When gaseous SnMe(OH)3 (name: trihydroxo(methyl)tin) is calculated with PBE0-D3(BJ)//ωB97X-D3(BJ) (remark: not checked against measurements), the vertical ionization energy is 10.35 eV, the adiabatic ionization energy is 9.80 eV, the adiabatic electron affinity is 0.45 eV and the anion vertical detachment energy is 1.99 eV.
When gaseous Hdmae (name: 2-dimethylaminoethanol) is calculated with B2GP-PLYP-D3(BJ)//ωB97X-D3(BJ), the vertical ionization energy is 8.81 eV and the adiabatic ionization energy is 7.57 eV.